Computed values

crystal	symmetry	theory	imaginary dielectric function ε$_{2}$ (interband only) at 0.5 eV	imaginary dielectric function ε$_{2}$ (interband only) at 0.75 eV	imaginary dielectric function ε$_{2}$ (interband only) at 1 eV	imaginary dielectric function ε$_{2}$ (interband only) at 1.25 eV	imaginary dielectric function ε$_{2}$ (interband only) at 1.5 eV	imaginary dielectric function ε$_{2}$ (interband only) at 2 eV
Y-Rh-In compound YRh$_{4}$In$_{6}$	I-42m	DFT (r2SCAN)	104	55	38	26	22	16